Simulation summary

As2 Ba1 Cu1 Mg1 in I$\bar{4}$m2, no. 119, neutral copper-site vacancy, simulation box of 25 atoms; r2SCAN; electronic density of states near the Fermi level (within about 0.4 eV) 0.517 states/eV per atom
Cd5 Se8 Sn3 in R$\bar{3}$m, no. 166; GAM; electronic density of states near the Fermi level (within about 0.4 eV) 0.155 states/eV per atom
Ta2VN3 in P-6m2, C substituting for N (next to 6 Ta), 1 in 12; PBEsol; electronic density of states near the Fermi level (within about 0.4 eV) 0.270 states/eV per atom
Au4 Bi1 In2 Sb1 in Amm2, no. 38; HSE06; electronic density of states near the Fermi level (within about 0.4 eV) 0.325 states/eV per atom
ZrFeRhGa in F-43m, neutral Zr-on-Ga antisite, 32-atom cell; LAK; electronic density of states near the Fermi level (within about 0.4 eV) 0.494 states/eV per atom
S5 Se1 Sn4 Te2 in Pm, no. 6; vdW-DF2; electronic density of states near the Fermi level (within about 0.4 eV) 0.235 states/eV per atom
Al1 La3 N1 in R$\bar{3}$m, no. 166, arsenic dopant on a nitrogen site, substituted fraction x = 1/7; PBEsol; electronic density of states near the Fermi level (within about 0.4 eV) 0.621 states/eV per atom
Ga1 Si1 Te4 in I$\bar{4}$, no. 82, aluminum dopant on a gallium site, substituted fraction x = 1/8; PBEsol; electronic density of states near the Fermi level (within about 0.4 eV) 0.531 states/eV per atom